* monoclinic Cs4Pb4Br11Cl (Pm, #6): MS2 (remark: doubtful: it includes the strain energy of another functional's geometry) energy of mixing from CsPbBr3 and CsPbCl3 in the Pnma structure 1.859 meV/atom